Calculations on Cu3Ni (#47) with PBEsol yield an avg. Fermi velocity vF of 4.859 10⁵ m/s.

With PBE, we obtain for ZrBaPI (#160) an avg. Fermi velocity vF of 2.120 10⁵ m/s.

Calculations on IrAl3 (R-3m) with PBEsol (remark: doubtful) yield an avg. Fermi velocity vF of 6.329 10⁵ m/s.

Calculations on PbFeRu2 (#225) with r2SCAN yield an avg. Fermi velocity vF of 4.372 10⁵ m/s and a max. atomic spin moment ms of 3.362 Bohr magnetons.